{"formula": "monoclinic As5 Ga3 In3 N1", "sg": "Pm, #6", "case": "+1.6% uniaxial strain along [001]", "xc": "GGA-PBEsol", "lattice constant a [Å]": 6.969, "lattice constant b [Å]": 4.011, "lattice constant c [Å]": 9.953, "density [g/cm³]": 5.624, "mean distance to the nearest neighbour [Å]": 2.339, "shortest distance from N to its first shell of neighbours [Å]": 1.968}
{"formula": "hexagonal niobium tungsten oxide (NbWO4)", "sg": "P-6m2, #187", "case": "+1% biaxial strain in the (0001) plane", "xc": "PBE+D3(BJ)", "lattice constant a [Å]": 2.920, "lattice constant c [Å]": 9.815, "density [g/cm³]": 7.804, "mean distance to the nearest neighbour [Å]": 2.068, "shortest distance from W to its first shell of neighbours [Å]": 2.071, "longest distance from W to its first shell of neighbours [Å]": 2.071}